Simulation summary

## orthorhombic RaLaFe2O5 (space group Pmm2)
r2SCAN results
theoretical density: 7.38 g/cc
energy relative to competing phases: 46 meV per atom
E_coh: 5.68 eV atom⁻¹

## KCl (110) (Fm-3m) on BeO (11-20) (P63mc), coincidence cell 2
r2SCAN+rVV10 results
work of interfacial separation: 0.273 J m⁻²
shortest nearest-neighbor distance across the interface: 2.26 Å
interfacial dipole energy: -0.304 eV

## CaSnO3/PbTixGe1−xO3 (x = 0.25) heterojunction on SrHf0.25Ti0.75O3(001)
a dielectric-dependent hybrid + SOC results
band offset VBM(CaSnO3) − VBM(PbTi0.25Ge0.75O3): -1.78 eV
calculated bandgap of CaSnO3: 5.00 eV
calculated bandgap of PbTi0.25Ge0.75O3: 2.46 eV

## PrCd (100) (Pm-3m) on NaCl (100) (Fm-3m)
r2SCAN+rVV10 results
shortest nearest-neighbor distance across the interface: 2.95 Å
interfacial dipole energy: 1.27 eV